DFT results

DFT (r2SCAN) predicts that tetragonal EuIr<sub>2</sub>GeSi (I4mm, #107) has a magnetic moment per atom of 1.38 Bohr magnetons per atom.
r2SCAN+U gives triclinic Li<sub>4</sub>V<sub>5</sub>O<sub>10</sub> (P1, #1) a magnetic moment per atom of 0.00 Bohr magnetons per atom.
DFT (r2SCAN) gives monoclinic Zr<sub>2</sub>Ni<sub>6</sub>Rh (C2/m, #12) a magnetic moment per atom of 0.12 Bohr magnetons per atom.
DFT (r2SCAN) gives Ca2MnAs2 (Ibam) a magnetic moment per atom of 0.00 Bohr magnetons per atom.
DFT (r2SCAN) predicts that hexagonal Ti<sub>4</sub>AuInC<sub>2</sub> (P-6m2, #187) has a magnetic moment per atom of 0.06 Bohr magnetons per atom.
DFT (r2SCAN) gives tetragonal CePS<sub>4</sub> (I4<sub>1</sub>/acd, #142) a magnetic moment per atom of 0.00 Bohr magnetons per atom.
DFT (r2SCAN) predicts that monoclinic Ba<sub>3</sub>CuIn (C2/m, #12) has a magnetic moment per atom of 0.04 Bohr magnetons per atom.
r2SCAN+rVV10 predicts that triclinic C<sub>32</sub>H<sub>30</sub>Mn<sub>2</sub>N<sub>2</sub>O<sub>10</sub> (P-1, #2) has a magnetic moment per atom of 0.00 Bohr magnetons per atom.
DFT (r2SCAN) gives tetragonal Ca<sub>2</sub>YAu (P4mm, #99) a magnetic moment per atom of 0.10 Bohr magnetons per atom.
DFT (r2SCAN) gives orthorhombic MgCoAs (Pnma, #62) a magnetic moment per atom of 0.00 Bohr magnetons per atom.
DFT (r2SCAN) gives Fe4As3 (C2/m) a magnetic moment per atom of 0.00 Bohr magnetons per atom.
DFT (r2SCAN) predicts that orthorhombic Cr<sub>5</sub>Si (Cmmm, #65) has a magnetic moment per atom of 0.00 Bohr magnetons per atom.
DFT (r2SCAN) predicts that MnNi6Zn5 (Cmmm) has a magnetic moment per atom of 0.00 Bohr magnetons per atom.
r2SCAN+U predicts that orthorhombic BiCr<sub>2</sub>SbO<sub>8</sub> (Cmmm, #65) has a magnetic moment per atom of 0.00 Bohr magnetons per atom.
r2SCAN+rVV10 predicts that monoclinic CuAmBr<sub>6</sub> (C2/m, #12) has a magnetic moment per atom of 0.50 Bohr magnetons per atom.
DFT (r2SCAN) predicts that tetragonal La<sub>3</sub>Fe<sub>2</sub>P<sub>2</sub>N<sub>3</sub> (I4/mmm, #139) has a magnetic moment per atom of 0.00 Bohr magnetons per atom.
r2SCAN+rVV10 gives K3Sc2USe6 (C2/m) a magnetic moment per atom of 0.00 Bohr magnetons per atom.
DFT (r2SCAN) predicts that tetragonal MnIr<sub>2</sub>Al<sub>3</sub> (P4/mmm, #123) has a magnetic moment per atom of 0.00 Bohr magnetons per atom.
r2SCAN+U gives MgW4O12 (P1) a magnetic moment per atom of 0.00 Bohr magnetons per atom.
DFT (r2SCAN) gives monoclinic Ba<sub>8</sub>SrCa<sub>2</sub> (C2/m, #12) a magnetic moment per atom of 0.01 Bohr magnetons per atom.
DFT (r2SCAN) gives cubic Ba<sub>4</sub>Cu<sub>6</sub>F<sub>19</sub> (I23, #197) a magnetic moment per atom of 0.17 Bohr magnetons per atom.
DFT (r2SCAN) predicts that tetragonal Sc<sub>2</sub>Mg (I4/mmm, #139) has a magnetic moment per atom of 0.38 Bohr magnetons per atom.
r2SCAN+rVV10 predicts that trigonal RbKPuCl<sub>6</sub> (P-31c, #163) has a magnetic moment per atom of 0.44 Bohr magnetons per atom.
r2SCAN+U+rVV10 predicts that monoclinic Fe<sub>2</sub>OBr<sub>3</sub> (C2/m, #12) has a magnetic moment per atom of 0.00 Bohr magnetons per atom.